| formula | space group | system | method | remark | result |
|---|---|---|---|---|---|
| anti-CdCl2-type Cs2O | - | - | r²SCAN + SOC | - | number density of carriers of each sign without doping at 900 K 7.5e+15 cm^-3 |
| ordered Hf0.875Zr0.125O2 | P-1, no. 2 | conduction electrons | r²SCAN + SOC | - | Seebeck coefficient (1e+18 cm⁻³ doping, 900 K) -717 uV/K; Seebeck coefficient (1e+19 cm⁻³ doping, 900 K) -519 uV/K; Seebeck coefficient (1e+20 cm⁻³ doping, 900 K) -321 uV/K; Seebeck coefficient (1e+21 cm⁻³ doping, 900 K) -130 uV/K |
| AuAlSe2 | Ibam | - | r²SCAN+rVV10 | - | phonon cut-off frequency ν_max 442 1/cm; average phonon frequency 174 1/cm; Debye temperature from the first moment of the phonon density of states 333 K; largest gap in the vibrational density of states (VDOS) 49 1/cm; vibrational zero-point energy 32.3 meV/atom; isochoric specific heat capacity (298 K) 0.241 J/g·K |
| MgSn2O3 | Pnma | - | DFT-r2SCAN | - | strongest IR peak position 395 1/cm; intensity of the strongest infrared line 987 km/mol; total IR intensity 5139 km/mol; largest ω_LO among the polar modes 585 1/cm |
| LaPdBi | F-43m, no. 216 | - | HSE06 + SOC | - | number density of carriers of each sign without doping at 300 K 2.4e+17 cm^-3; number density of carriers of each sign without doping at 600 K 5.8e+18 cm^-3; number density of carriers of each sign without doping at 900 K 2.1e+19 cm^-3 |
| NaPF6 | Fm-3m, no. 225 | p-type transport | r²SCAN + SOC | The holes are so heavy that they may hop rather than move in bands, which the calculation assumes | Seebeck coefficient (1e+18 cm⁻³ doping, 300 K) 860 uV/K; Seebeck coefficient (1e+19 cm⁻³ doping, 300 K) 662 uV/K; Seebeck coefficient (1e+20 cm⁻³ doping, 300 K) 463 uV/K; Seebeck coefficient (1e+21 cm⁻³ doping, 300 K) 264 uV/K |
| ordered Sr0.5Ca0.5S3 | C2, no. 5 | - | r²SCAN + SOC | - | number density of carriers of each sign without doping at 600 K 2.9e+14 cm^-3; number density of carriers of each sign without doping at 900 K 4.3e+16 cm^-3 |
| Sb8Se9S3 | P-1 | - | r²SCAN+rVV10 | - | Sb RMS displacement per axis at 0 K 0.045 angstrom; Se RMS displacement per axis at 0 K 0.046 angstrom; S RMS displacement per axis at 0 K 0.058 angstrom |
| olivine-type LiInGeO4 | - | - | DFT-r2SCAN | without LO-TO splitting | highest Γ-point phonon frequency 839 1/cm |
| NbIrS4 | Pmn21, no. 31 | conduction electrons | HSE06 + SOC | - | Seebeck coefficient (1e+18 cm⁻³ doping, 300 K) -628 uV/K; Seebeck coefficient (1e+19 cm⁻³ doping, 300 K) -430 uV/K; Seebeck coefficient (1e+20 cm⁻³ doping, 300 K) -234 uV/K; Seebeck coefficient (1e+21 cm⁻³ doping, 300 K) -58 uV/K |
| Ca3InP3 | Pnma, no. 62 | - | HSE06 + SOC | - | thermoelectric power of the undoped crystal parallel to the a axis at 900 K -424 uV/K; thermopower S (undoped, b direction, 900 K) -597 uV/K; thermopower S (undoped, c direction, 900 K) 586 uV/K |
| BiNiO(AsO4) | P-1, no. 2 | T/K = 300 | r²SCAN+U | - | median heat-carrier MFP 53 nm; median phonon group velocity (heat-carrying modes) 2.3 km s⁻¹; median lifetime of the phonons responsible for heat conduction 21 ps |
| Bi2NiO6 | Pnnm, no. 58 | T/K = 300 | r²SCAN+U | - | median heat-carrier MFP 94 nm; median phonon group velocity (heat-carrying modes) 2.6 km s⁻¹; median lifetime of the phonons responsible for heat conduction 29 ps |
| MgVO3 | Cmcm, no. 63 | T/K = 600 | r²SCAN+U | - | lattice contribution to the thermal conductivity 5.6 W/m-K; lattice thermal conductivity without isotope scattering 5.6 W/m-K; lattice thermal conductivity at a grain size of 100 nm 4.3 W/m-K; phononic thermal diffusivity 2.1 mm²/s; constant-volume volumetric heat capacity ρc_v 2.70 MJ/(m³ K); heat-capacity-weighted anharmonic linewidth (% of frequency) 4.1 |
| BaMg(CO3)2 | R-3c | holes | r²SCAN + SOC | - | Seebeck coefficient (1e+18 cm⁻³ doping, 900 K) 774 uV/K; Seebeck coefficient (1e+19 cm⁻³ doping, 900 K) 576 uV/K; Seebeck coefficient (1e+20 cm⁻³ doping, 900 K) 378 uV/K; Seebeck coefficient (1e+21 cm⁻³ doping, 900 K) 190 uV/K |
| CuAlGeS4 | I-4, no. 82 | - | DFT-r2SCAN | - | Raman shift of the strongest line 316 1/cm; strongest Raman peak area as % of total spectral area 27; absolute Raman efficiency of the dominant peak 1900 ×10⁻⁹ per cm per sr; differential Raman cross section per unit volume summed over all lines 7200 ×10⁻⁹ per cm per sr; mean optical dielectric constant 6.12 |